{"compound": "ZB gallium monoarsenide", "system": "point defect Cl_As, charge +1, spin 1/2, about C3v symmetry, nucleus: Ga with 3 As at 2.45 to 2.46 Å, with the most spin", "method": "PBEsol on HSE06 geometries", "remark": "this charge is never the stable one", "net spin on the atom (in its Voronoi cell) [electrons]": 0.295}
{"compound": "2H-tungsten(IV) selenide", "system": "point defect Sc_W", "method": "HSE06 hybrid DFT", "remark": "a charge may not be stable; not checked against measurements", "lowest stable charge [e]": -3}
{"compound": "hydroxylated monoclinic HfO2(-111) with terminal and bridging OH densities of 2.3 and 2.3 nm⁻² respectively", "system": "band of the O-C stretch of C bonded to Mo and O (the higher in wavenumber of 2 such; one mode per cell) at the reacting site after the step Mo(CO)6 → Mo(CO)5* + CO, 1.3 nm² cell", "method": "rev-vdW-DF2", "remark": "such values missed their lab check in r2SCAN+rVV10; the product may have lower forms", "harmonic wavenumber [cm-1]": 1880}
{"compound": "initially bare bixbyite Y2O3(111), after replacing 1.5 O per nm² by 2 Cl each", "system": "1.94 nm² cell", "method": "r2SCAN+rVV10", "remark": "from a provisional projection", "mean ICOHP of the intact back bonds to O before the modification (surface Y bonded to 1 Cl of the added atoms) [eV]": -3.77, "mean ICOHP of the intact back bonds to O after the modification (surface Y bonded to 1 Cl of the added atoms) [eV]": -3.71}
{"compound": "gas-phase ion-pair formation e⁻ + BCl3(thf) → BCl3⁻ + THF⁺ + e⁻", "system": "thf: tetrahydrofuran", "method": "B2GP-PLYP-D3(BJ)//ωB97X-D3(BJ)", "remark": "not checked against measurements", "thermochemical threshold energy at 0 K [eV]": 9.62}
{"compound": "[WO(C6H4O2)(C6H5O2)(OH)]⁰(aq)", "system": "octahedral, singlet, ligand bound by 3 phenolic O and 1 phenolic OH, protonated at coordinated phenolic O; ligand, in any protonation state: catecholate", "method": "B3LYP-D4/C-PCM with 12 explicit outer waters", "mean bond length from W to the ligand's phenolic O [Å]": 1.982, "mean bond length from W to the ligand's phenolic OH [Å]": 2.329, "mean bond length from W to oxo [Å]": 1.722, "mean bond length from W to hydroxide [Å]": 1.854, "number of hydrogen bonds donated to the outer waters": 2, "number of hydrogen bonds accepted from the outer waters": 2}
{"compound": "single H substituting for one O in amorphous In–Ga oxide of composition In:Ga = 3:1", "system": "charge -1, with H bonded to In at 1.87 Å, In at 2.18 Å, In at 2.19 Å, and 2.37 Å from the nearest O", "method": "r2SCAN meta-GGA", "remark": "a learned potential made the glass; this method's wavenumbers just missed their lab check", "highest harmonic wavenumber of H [cm-1]": 1333, "Bader charge of H [e]": -0.50}
{"compound": "P2O5-SiO2 glass with an atomic ratio Si:P of 8:1 (model composition Si32P4O74)", "system": "reaction Si-O + H2O → Si-OH + H-O of one molecule with one Si-O bond, at one 1.65 Å bond picked for a low product, with the attacked Si bonded to 4 O, and the leaving O to 1 P and 1 Si at an angle of 130° to the bond, at the transition state", "method": "r2SCAN+rVV10", "remark": "the glass is a bond-switching model", "Bader charge of the attacked Si [e]": 3.25, "Bader charge of the leaving O [e]": -1.50, "Bader charge of the molecule's O [e]": -1.46, "Bader charge of the transferred H [e]": 0.70}
{"compound": "a-InGaZnO (In:Ga:Zn = 5:1:3)", "system": "H atom (neighbours Ga at 1.65 Å (which has 3 O), In at 1.98 Å (5 O); nearest O at 2.62 and 2.73 Å) at an O vacancy holding one H (charge -1; as H on metal; the missing O was bonded to 2 In, 1 Ga and 1 Zn; nearest metals Ga at 2.0 Å, In at 2.2 Å, In at 2.2 Å, Zn at 2.3 Å and In at 3.4 Å)", "method": "r2SCAN meta-GGA", "remark": "such values missed their lab check, which had only other elements; a learned potential made the glass; it may ionize in a larger cell; metals trap two of the electrons, and in HSE06 such forms are almost never as stable as charge +1", "quadrupole coupling C_Q of ²H [MHz]": 0.070, "field-gradient asymmetry η": 0.18}
{"compound": "cubic common salt", "space_group": "Fm-3m", "system": "mode I cleavage on (110), cut between atomic planes 1.98 Å apart, with Na and Cl outermost on both sides", "method": "r2SCAN meta-GGA", "rigid separation energy (at a rigid opening of 1.05 Å) [J/m²]": 0.415, "rigid separation energy (at a rigid opening of 1.4 Å) [J/m²]": 0.544, "rigid separation energy (at a rigid opening of 1.9 Å) [J/m²]": 0.677, "rigid separation energy (at a rigid opening of 2.6 Å) [J/m²]": 0.775, "rigid separation energy (at a rigid opening of 3.6 Å) [J/m²]": 0.831, "rigid separation energy (rigidly separated, far apart) [J/m²]": 0.858}
{"compound": "Sb-doped antipolar orthorhombic Pbca ZrO2 with 6.25% Sb on the cation sites and 1.56% charge-compensating O vacancies on the O sites", "system": "stress-free, one quasi-random Zr30Sb2O63 cell", "method": "r2SCAN+rVV10", "effective coordination number of Sb": 5.2, "mean bond length of Sb [Å]": 2.191, "effective coordination number of Zr": 6.8, "mean bond length of Zr [Å]": 2.148, "effective coordination number of O": 3.4, "mean bond length of O [Å]": 2.148}
{"compound": "O vacancy decorated with 2 H atoms near the amorphous Al2O3/amorphous InGa3Zn2O8 interface", "system": "4.9 Å into the amorphous InGa3Zn2O8 from interface 1", "method": "HSE06 hybrid DFT", "remark": "one site in one model; a lower structure may be missing; the passivant doesn't stay bonded at the defect; not checked against measurements", "binding energy (positive if bound) relative to 2 free H atoms (charge +2 before and after) [eV]": 5.38}
{"compound": "MoSi2", "space_group": "I4/mmm", "system": "free-standing 0.78 nm thick (001) film, 6 atomic layers, both faces Si-terminated and cut 1.29 Å above the next Mo layer, with 9.7 N atoms/nm² adsorbed in an ordered layer on the top face, 300 K, current along [110]", "method": "PBEsol on rescaled r2SCAN geometries", "remark": "not checked against measurements", "ballistic conductance per width (Fermi level shifted by -0.2 eV) [G₀/nm]": 4.24, "ballistic conductance per width (Fermi level shifted by -0.1 eV) [G₀/nm]": 5.29, "ballistic conductance per width (Fermi level shifted by +0.1 eV) [G₀/nm]": 7.07, "ballistic conductance per width (Fermi level shifted by +0.2 eV) [G₀/nm]": 6.74}
{"compound": "one Kr atom on free-standing monolayer h-BN with a triangular nine-atom hole (six B and three N) whose 9 rim atoms each carry one H", "method": "transition-state theory on HSE06-D3(BJ) on r2SCAN+rVV10 geometries", "remark": "not checked against measurements; rough, by a factor of ten or more; no tunnelling", "log10 of the rate of crossing the barrier through the sheet in s⁻¹ (per opening, from the gas at 1 bar, 25 °C)": 2.9, "log10 of the rate of crossing the barrier through the sheet in s⁻¹ (per opening, from the gas at 1 bar, 400 °C)": 4.9}
{"compound": "perovskite SrTiO3 with 1 substitutional In_Ti and 1 interstitial H in 4 formula units", "system": "lowest arrangement found, stress-free, space group P1, pseudocubic axes a ≤ b ≤ c", "method": "DFT (PBEsol)", "remark": "not checked against measurements", "lattice constant a [Å]": 3.865, "lattice constant b [Å]": 3.938, "lattice constant c [Å]": 4.098, "volume per formula unit [Å³]": 62.37, "mean bond angle at the anions that join octahedra [degrees]": 165.3, "largest deviation of a cell angle from 90° [degrees]": 0.3}
{"compound": "Si–Ru pair (neutral atoms, isolated)", "system": "lowest electronic state found, head-on collision, by centre-of-mass energy", "method": "scalar-relativistic MP2", "remark": "not checked against measurements; far from CCSD(T), as second order isn't enough", "distance of closest approach (at 1 eV) [Å]": 1.564, "distance of closest approach (at 3 eV) [Å]": 1.518, "distance of closest approach (at 10 eV) [Å]": 1.396}
{"compound": "clean (111) surface of copper", "system": "reaction RuO4 → RuO3* + O* at a full inhibitor layer of aniline (bound by aniline → C6H6N* + ½ H2; 5.4 per nm²), 1.48 nm² cell, gas at 10 Pa", "method": "transition-state theory on optB88-vdW//r2SCAN+rVV10", "remark": "not checked against measurements; from a constrained structure, not a true saddle; the final products' energy is unknown; the top may be a constrained point on the way into the layer; with estimated vibrations", "log10 of the net rate per site in s⁻¹, ignoring competing reactions (150 °C)": -38.2, "log10 of the net rate per site in s⁻¹, ignoring competing reactions (250 °C)": -30.8, "log10 of the net rate per site in s⁻¹, ignoring competing reactions (350 °C)": -25.8}
{"compound": "Σ41 (540)[001] symmetric tilt grain boundary in fcc Ir", "method": "PBEsol + Landauer transport", "remark": "the same calculation in r2SCAN missed its lab check", "specific resistance [fΩ m²]": 0.307, "mean electron reflection probability [%]": 38.5, "Landauer conductance per area [×10¹⁵ S/m²]": 1.255}
{"compound": "P–Te pair (neutral atoms, isolated)", "system": "lowest electronic state found, the interaction energy over the bare nuclei's repulsion", "method": "scalar-relativistic r2SCAN", "remark": "not checked against measurements", "screening function (1.2 Å apart)": 0.00658, "screening function (1.3 Å apart)": 0.00476, "screening function (1.4 Å apart)": 0.00331, "screening function (1.5 Å apart)": 0.00217, "screening function (1.6 Å apart)": 0.00129, "screening function (1.8 Å apart)": 0.000154}
{"compound": "amorphous In-Ga-Zn oxide (In:Ga:Zn = 1:3:2)", "system": "O atom (bonded to 1 In and 2 Ga at 1.84 to 2.35 Å), defect-free, quenched sample 7", "method": "HSE06 on r2SCAN geometries", "remark": "such values missed their lab check; a learned potential made the glass", "quadrupole coupling C_Q of ¹⁷O [MHz]": 6.10}
{"compound": "amorphous In-Ga-Zn oxide (In:Ga:Zn = 1:4:1)", "system": "O atom (bonded to 1 Ga and 3 Zn at 1.89 to 2.12 Å), defect-free, quenched sample 1", "method": "r2SCAN meta-GGA", "remark": "such values missed their lab check; a learned potential made the glass", "quadrupole coupling C_Q of ¹⁷O [MHz]": -1.87, "field-gradient asymmetry η": 0.60}
{"compound": "cubic elemental rhodium", "space_group": "Fm-3m", "system": "in biaxial tension in (110), equal strains in the plane, free along its normal", "method": "r2SCAN meta-GGA", "remark": "run without spin, though a magnetic state lies lower at the highest stress; past the first instability in r2SCAN", "volume change (at 10% biaxial strain) [%]": 15.7, "volume change (at 12% biaxial strain) [%]": 19.0, "volume change (at 14% biaxial strain) [%]": 22.1, "volume change (at 16% biaxial strain) [%]": 25.1, "volume change (at 18% biaxial strain) [%]": 27.8}
{"compound": "low-density non-crystalline InGaZnO4 (mass density 4.75 g/cm³)", "system": "O atom (bonded to 1 In, 1 Ga and 1 Zn at 1.82 to 2.07 Å) (the higher in coupling of 2 such), defect-free, quenched sample 6", "method": "LAK on r2SCAN geometries", "remark": "such values missed their lab check; a learned potential made the glass", "quadrupole coupling C_Q of ¹⁷O [MHz]": 5.15}
{"compound": "zinc blende Ge0.5Si0.5", "system": "point defect Zn_Si, ordered model, charge -2, no free-carrier scattering, 1e20 defects/cm³", "method": "PBEsol (partly with r2SCAN force constants) + T-matrix and Boltzmann transport", "remark": "the same calculation in r2SCAN missed its lab check on dopants that give free carriers; the real, disordered material conducts heat much less well", "mean phonon-defect scattering rate (0.5 THz) [ns⁻¹]": 0.017, "mean phonon-defect scattering rate (1 THz) [ns⁻¹]": 0.34, "mean phonon-defect scattering rate (1.5 THz) [ns⁻¹]": 3.3, "mean phonon-defect scattering rate (2 THz) [ns⁻¹]": 110, "mean phonon-defect scattering rate (3 THz) [ns⁻¹]": 70, "mean phonon-defect scattering rate (4 THz) [ns⁻¹]": 58}